| formula | space group | theory | calculated smallest direct gap [eV] |
|---|---|---|---|
| orthorhombic Ge2Si | Imma | PBEsol | 0.330 |